Task: estimate the DFT-PBE result for Y4MgZnS8 [F-43m] (at 0.5 GPa).
Answer: atomic volume 24.2 A^3/atom